First-principles data

[r2SCAN with a full core hole] non-crystalline Ga-Zn oxide of metal composition Ga:Zn = 2:1, O atom (neighbours Ga at 1.89 Å (which has 5 O), Ga at 1.90 Å (4 O), Zn at 2.02 Å (4 O), Zn at 2.09 Å (4 O); 3.89 Å from the defect) at an O vacancy (charge +2; the missing O was bonded to 2 Ga and 2 Zn; nearest metals Ga at 2.1 Å, Ga at 2.3 Å, Zn at 2.4 Å, Zn at 2.7 Å and Ga at 3.6 Å), 1 eV broadening, energy scale calibrated to ZnO's measured peak (remark: not checked against measurements; a learned potential made the glass): O K-edge absorption cross section at the 1st of 3 peaks = 0.93 Mb, O K-edge absorption cross section at the 2nd of 3 peaks = 1.08 Mb, photoabsorption cross-section σ at the 3rd of 3 O K-edge peaks = 1.04 Mb
[DFT-PBEsol] N diffusion along the coincidence interface of Rh(111) with N-terminated WC-type TaN(0001), matched at 16:13 surface cells, rotated by 13.9°, TaN strained by 1.5% and 1.5% (remark: the same calculation in r2SCAN missed its lab check; an idealized interface): energy of N in the substitutional position above its ground-state configuration there = 0.05 eV, energy penalty for interstitial occupancy by N relative to its most stable state there = 0.00 eV
[r2SCAN on rescaled PBEsol geometries] Ni (space group Fm-3m), free-standing 0.69 nm thick (100) film, 4 atomic layers, 300 K, current along [001] (remark: not checked against measurements): width-normalized ballistic conductance at ΔEF = -0.2 eV = 14.4 G₀/nm, width-normalized ballistic conductance at ΔEF = -0.1 eV = 14.3 G₀/nm, width-normalized ballistic conductance at ΔEF = +0.1 eV = 13.7 G₀/nm, width-normalized ballistic conductance at ΔEF = +0.2 eV = 13.1 G₀/nm
[HSE06-D3(BJ)//r2SCAN+rVV10] β-Si3N4(0001) slab with 6.0 NH2 and 6.0 NH surface sites per nm², reaction NH2* + aniline → NHPh* + NH3 (surface group's replacement), 1.50 nm² cell (remark: not checked against measurements): intrinsic activation energy (adsorbed state to transition state) = 2.18 eV, energy of the activated complex with the isolated reactants taken as zero = 1.54 eV, ΔE‡_rev (adsorbed products → TS) = 1.67 eV, overall energy barrier including desorption (largest rise from any state to a subsequent one) = 2.18 eV